Formula; Space group; Case; Method; Spread of the adsorption energy of O over BEEF-vdW's ensemble [eV]
tetragonal ordered ScAs₀.₅P₀.₅ (001); P4/nmm, No. 129; slab: large; the study of adsorption in BEEF-vdW (on RPBE's structures); 0.26